Calculated properties

Crystal	Symmetry	System	Functional	Remark	Isotropic ¹H hyperfine coupling a [MHz]	Axial ¹H hyperfine coupling b (A∥ = a + 2b) [MHz]	Net spin on the atom (in its Voronoi cell) [electrons]
4H-SiC	P63mc	vacancy on the C sublattice next to H in an interstitial position, 4H polytype, charge 0, spin 1/2, on the quasi-cubic site of C, about Cs symmetry, nucleus: H with 2 Si at 1.56 to 1.75 Å, part of the defect, 1.75 Å from the atom with the most spin	r²SCAN on HSE06 geometries	-	-67.8	21.3	0.145
α-quartz SiO2	-	Al on the Si site next to H in an interstitial position, charge +1, spin 1/2, about C1 symmetry, nucleus: H with 1 O at 0.98 Å, part of the defect, 3.33 Å from the atom with the most spin	HSE06 hybrid DFT	HSE06, which gave the structure, may spread the hole too far	0.06	1.45	-0.001
diamond cubic Si	Fd-3m	vacancy of Si next to interstitial H, charge 0, spin 1/2, about Cs symmetry, nucleus: H with 1 Si at 1.49 Å, part of the defect, 2.85 Å from the atom with the most spin	r²SCAN on HSE06 geometries	-	2.22	3.81	0.047
α-Al2O3	R-3c	vacancy of Al next to interstitial H, charge -1, spin 1/2, about C1 symmetry, nucleus: H with 1 O at 0.98 Å, part of the defect, 2.49 Å from the atom with the most spin	DD-PBE0 on HSE06 geometries	-	-0.27	5.20	0.005
monoclinic HfO2	P21/c	interstitial H next to interstitial H, charge +1, spin 1/2, about C1 symmetry, nucleus: H with 1 O at 0.98 Å and 1 Hf at 2.37 Å, part of the defect, 2.37 Å from the atom with the most spin	DD-PBE0 on HSE06 geometries	this charge is never the stable one	6.99	2.04	0.011